First-principles data

RbK2AlP2 (Ibam)
functional: r²SCAN+rVV10
ΔE_hull: 23 meV/atom
crystal binding energy relative to isolated atoms: 2.86 eV per atom
volumetric mass density: 2.35 g/cc